Computed values

| Formula | Space group | System | Theory | Remark | Highest Γ-point phonon frequency [cm-1] |
|---|---|---|---|---|---|
| ZrFeIrIn | F-43m | on the lattice of TiFeIrIn | PET-OMat-S (machine-learned potential) | without LO-TO splitting | 233 |
| orthorhombic PbSi₃CGe₃ | Pmm2, #25 | +3.6% biaxial strain in the (100) plane, other dimensions held | PET-MAD-S 1.6 (machine-learned potential) | without LO-TO splitting | 684 |
| tetragonal BaRuAs (barium ruthenium arsenide) | P4/nmm, #129 | +2% biaxial strain in the (001) plane, other dimensions held | r²SCAN | without LO-TO splitting | 250 |
| rhombohedral Pd₃HfSe₅ (palladium hafnium selenide) | R3, #146 | - | r²SCAN | without LO-TO splitting | 219 |
| CSi3 | P-6m2 | - | HSE | without LO-TO splitting | 791 |
| ScIrCo4 | F-43m | - | r²SCAN | without LO-TO splitting | 335 |
| trigonal RbCaSbI₆ | P312, #149 | +0.75% biaxial strain in the (0001) plane | GGA-PBEsol | without LO-TO splitting | 187 |
| trigonal In₄N₃P | P3m1, #156 | - | PET-OMat-S (machine-learned potential) | without LO-TO splitting | 518 |
| tetragonal HfTiSi (hafnium titanium silicide) | I4/mmm, #139 | - | HSE | without LO-TO splitting | 356 |
| hexagonal CaCdAsH | P6₃mc, #186 | - | PBEsol+D3(BJ)-ATM | without LO-TO splitting | 1372 |
| hexagonal Ca₂NI | P6₃/mmc, #194 | +1% biaxial strain in the (10-10) plane | r2SCAN+D3(BJ)-ATM | without LO-TO splitting | 471 |
| monoclinic SnSi₂Ge₃ | Cm, #8 | -2% biaxial strain in the (001) plane | GGA-PBEsol | without LO-TO splitting | 476 |
| hexagonal Zr₂Se (zirconium selenide) | P6₃/mmc, #194 | - | GFN1-xTB (tight binding) | doubtful: it relaxed to a cell whose proportions differ from the given one's by over 8%; without LO-TO splitting | 162 |
| cubic intermetallic Pd₃In | Pm-3m, #221 | +0.8% uniaxial strain along [110] | GGA-PBEsol | without LO-TO splitting | 205 |
| SnZn3SSe3 | Pmm2 | - | GGA-PBEsol | without LO-TO splitting | 289 |
| tetragonal CdAc₂O₄ (cadmium actinium oxide) | I4/mmm, #139 | - | MACE-MPA-0 (machine-learned potential) | without LO-TO splitting | 650 |
| TiPdGe | F-43m | +0.75% biaxial strain in the (110) plane | GGA-PBEsol | without LO-TO splitting | 249 |
| rhombohedral CdZn₃O₄ (cadmium zinc oxide) | R3m, #160 | - | HSE | without LO-TO splitting | 591 |
| orthorhombic Y₂AlN₃ (yttrium aluminum nitride) | Immm, #71 | - | r²SCAN | without LO-TO splitting | 596 |
| CdSbAs | P3m1 | - | r²SCAN | without LO-TO splitting | 166 |
| tetragonal intermetallic Sc₂RuNi | P4/mmm, #123 | - | LDA | without LO-TO splitting | 335 |
| tetragonal Ba₄Hf₃O₁₀ (barium hafnium oxide) | I4/mmm, #139 | - | PET-OMat-S (machine-learned potential) | without LO-TO splitting | 682 |
| cubic Ba₂AlAsO₆ | Fm-3m, #225 | - | MACE-MPA-0 (machine-learned potential) | without LO-TO splitting | 600 |
| tetragonal In₅N₂As₃ | I-4m2, #119 | - | r²SCAN | without LO-TO splitting | 475 |